First-principles data

[r2SCAN] Ca-Au-Sn compound Ca₂Au₆Sn in P3̄m1: magnetic moment = 0.0 μB/atom
[r2SCAN] lanthanum iron carbide La₂FeC in Immm: magnetic moment = 0.0 μB/atom
[r2SCAN] TiTa4N5 in I4/m: magnetic moment = 0.0 μB/atom
[r2SCAN] indium aluminum nitride InAlN₂ in Pmc2₁: magnetic moment = 0.0 μB/atom
[r2SCAN+rVV10] tin(II) oxide (SnO) in Cmcm: magnetic moment = 0.0 μB/atom
[PBEsol] calcium cobalt oxide Ca₂Co₃O₈ in C2/m (remark: the magnetic order is undecided): magnetic moment = 0.0 μB/atom
[r2SCAN] silver gold silicide AgAu₅Si in P4/mmm: magnetic moment = 0.0 μB/atom
[r2SCAN] copper tantalum oxide CuTaO₃ in C2/m: magnetic moment = 0.0 μB/atom
[r2SCAN] Sc-Pt compound ScPt in Pnma: magnetic moment = 0.0 μB/atom
[r2SCAN+rVV10] Ag₂HgGeSe₂S₂ in C2: magnetic moment = 0.0 μB/atom
[r2SCAN+rVV10] Hg₈Cd₁₅WSe₁₆S₈ in P1: magnetic moment = 0.0 μB/atom
[r2SCAN] Cu2InS3 in Fdd2: magnetic moment = 0.0 μB/atom
[HSE06+D3] RbSmGeSe₄ in P2₁2₁2₁ (remark: 4f moments left out): magnetic moment = 0.0 μB/atom
[r2SCAN] barium niobium nitride Ba₂NbN₃ in C2/c: magnetic moment = 0.0 μB/atom
[r2SCAN] iron germanide Fe₅Ge₂ in C2/m: magnetic moment = 1.9 μB/atom
[r2SCAN] calcium titanium tin selenide Ca₇TiSn₄Se₁₆ in C2/m: magnetic moment = 0.0 μB/atom
[optB86b-vdW] SiAsS in Pnna: magnetic moment = 0.0 μB/atom
[r2SCAN+rVV10] LiHf4N5 in I4/m: magnetic moment = 0.0 μB/atom
[r2SCAN] Ta-W-Bi compound Ta₂₄W₇Bi in Fm3̄m: magnetic moment = 0.0 μB/atom
[r2SCAN] lithium metaantimonate (LiSbO₃) in R3̄: magnetic moment = 0.0 μB/atom
[r2SCAN] Sc-Ti-Pb compound ScTi₂Pb in Cmcm: magnetic moment = 0.0 μB/atom
[r2SCAN+rVV10] cyclooctasulfur oxide (S₈O) in Pca2₁: magnetic moment = 0.0 μB/atom
[r2SCAN] Zr-Nb-Ga compound ZrNbGa in I4/mmm: magnetic moment = 0.0 μB/atom
[LDA] Co2AlSi2 in P-3m1: magnetic moment = 0.0 μB/atom
[r2SCAN+rVV10] potassium thallium oxide KTlO in C2/m: magnetic moment = 0.0 μB/atom
[r2SCAN+U] inverse spinel CuGa2O4 in Imma: magnetic moment = 0.0 μB/atom
[r2SCAN+rVV10] Ag₂HgSiSe₄ in I4̄: magnetic moment = 0.0 μB/atom
[HSE06] Sn₆SiO₈ in F4̄3m: magnetic moment = 0.0 μB/atom
[vdW-DF3-opt2] Sn₄SbTe₇ in P3̄m1: magnetic moment = 0.0 μB/atom
[r2SCAN] niobium carbide Nb₃C in Pmmn: magnetic moment = 0.0 μB/atom
[r2SCAN] Ti-Al-Bi compound Ti₄AlBi₂ in I4/mcm: magnetic moment = 0.6 μB/atom
[LDA] Ti-Rh-Al compound Ti₅Rh₆Al in Immm: magnetic moment = 0.0 μB/atom